formula  space group  case  functional  remark  result
COOH* → CO$_{2}$* + H* step on the Si-terminated IrSi(011) slab (axes b < a < c)  -  -  harmonic transition-state theory on rev-vdW-DF2  this method missed its lab check on barriers  base-10 logarithm of the forward reaction rate constant in s⁻¹ at 200 °C 7.8; base-10 logarithm of the forward reaction rate constant in s⁻¹ at 300 °C 8.7; base-10 logarithm of the forward reaction rate constant in s⁻¹ at 400 °C 9.3; lg(k$_{rev}$/s⁻¹) at 300 °C, site-normalised, unit coverages 6.2
polar orthorhombic (Pca21) HfO2 with Mg on 3.12% of the cation sites and compensating vacancies on 1.56% of the O sites  -  (111) film at +3% biaxial strain, one quasi-random Hf31MgO63 cell, single domain, axis 1 the long one and 3 along the polarization as counted from fluorite  DFT (PBEsol)  not checked against measurements; functionals disagree widely  out-of-plane d$_{33}$,f of a substrate-clamped film 4.16 pm/V
gas-phase dissociation AsHMe⁺ → AsMe + H⁺  -  -  ωB97M-V//ωB97X-D3(BJ)  not checked against measurements  ΔE$_{diss}$(0 K) 7.92 eV
IGZO  P2/m  complex formed by Zn on the Ga site and a W atom occupying an In lattice site (Zn$_{Ga}$–W$_{In}$), Ga and Zn ordered in rows, charge +2, on the In site with 6 O at 2.15 to 2.21 Å, atom: W with 6 O at 1.84 to 2.07 Å, part of the defect  r2SCAN ΔSCF  such values missed their lab check, which had only other elements  W 4f initial-state CLS vs. W_Ga (q = +3) -0.54 eV